At the r2SCAN+rVV10 level, LiTlTiF6 (P312) shows a hole mass (harmonic mean over directions) of 1.305 m_e.

According to DFT (r2SCAN), CaAlGa3O7 (P1) (remark: doubtful) has a hole mass (harmonic mean over directions) of 1.819 m_e.

At the DFT (PBEsol) level, Cs2RbIr3S6 (Cm) (remark: doubtful) shows a hole mass (harmonic mean over directions) of 0.890 m_e.

According to DFT-LDA, Al2S2Se (Imm2) has a hole mass (harmonic mean over directions) of 0.743 m_e.

At the mBJ level, NaIrS2 (R3m) shows a hole mass (harmonic mean over directions) of 1.157 m_e.

At the hybrid DFT (HSE06) level, AlGaSe5 (I-4) (remark: doubtful) shows a hole mass (harmonic mean over directions) of 0.644 m_e.

According to DFT (r2SCAN), BaCaBeN2 (Cmcm) has a hole mass (harmonic mean over directions) of 0.702 m_e and a highest zone-centre vibration of the computed cell of 1230 cm⁻¹.

According to r2SCAN-L, Cd2ZnSe2Te (P3m1) has a hole mass (harmonic mean over directions) of 0.235 m_e.

According to AM05, Ra4SrO5 (I4/m) has a hole mass (harmonic mean over directions) of 0.905 m_e.

According to DFT (r2SCAN), Ag2CdSiSe3Te (Cm) has a hole mass (harmonic mean over directions) of 0.837 m_e.

According to rMS-RPBEl, Mg3ZnGe4O12 (C2) has a hole mass (harmonic mean over directions) of 2.001 m_e.

According to DFT-LDA, SnGe2Si3N8 (R-3m) has a hole mass (harmonic mean over directions) of 1.125 m_e, a shear modulus (Hill average) of 201.1 GPa, a Young's modulus (Hill average) of 477.0 GPa, an elastic constant C11 of 558.7 GPa and an elastic constant C12 of 126.4 GPa.